| Compound | Space group | System | Functional | Remark | Result |
|---|---|---|---|---|---|
| Pt3TeS2Se3 | P3m1 | neutral point defect Pt_Se (site 2 of 3), 36-atom supercell | r2SCAN+D3(BJ) | - | largest shift of a host atom 0.197 Å |
| ordered In0.375Ga0.625Se0.5S0.5 | P3m1 | point defect Bi_Se (site 4 of 4), 1 out of 12 | SCAN+rVV10 | doubtful: it includes the strain energy of another functional's geometry | substitution energy 2.5 eV |